{"compound": "bare Ru(0001)", "system": "ordered monolayer of the thiol C11H24OS (R-SH → RS* + ½ H2, R = 11-hydroxyundecyl), 5.29 molecules per nm², 1 per cell", "method": "rev-vdW-DF2", "remark": "this kind of calculation missed its lab check; such tilts were far too large", "chain tilt angle from the surface normal [degrees]": 3}
{"compound": "clean (111) facet of Cu2O", "system": "ordered monolayer of the amine C12H27N (R-NH2 → RNH2*, R = dodecyl), 1-molecule cell, 3.23 molecules/nm²", "method": "rev-vdW-DF2", "remark": "this kind of calculation missed its lab check; such tilts were far too large; a non-stoichiometric surface may be more stable; includes a rearrangement of the surface", "chain tilt angle from the surface normal [degrees]": 53}
{"compound": "(111) face of bare copper", "system": "ordered monolayer of the alkyne C8H6 (R-C≡CH → RCC* + ½ H2, R = phenyl), 1-molecule cell, 3.64 molecules/nm²", "method": "rev-vdW-DF2", "remark": "this kind of calculation missed its lab check; such tilts were far too large", "chain tilt angle from the surface normal [degrees]": 42}
{"compound": "(110) face of bare molybdenum", "system": "ordered monolayer of the alkyne C14H26 (R-C≡CH → RCC* + ½ H2, R = dodecyl), 1-molecule cell, 3.58 molecules/nm²", "method": "rev-vdW-DF2", "remark": "this kind of calculation missed its lab check; such tilts were far too large", "chain tilt angle from the surface normal [degrees]": 49}